DFT results

formula & symmetry & case & theory & work function φ [eV] & measured \\
\hline
zincblende GaSb & F$\bar{4}$3m & (110) facet, 6.4 Å slab & DFT-LDA & 4.85 & work function = 4.55 eV (single crystal, (110) face, p-type) \\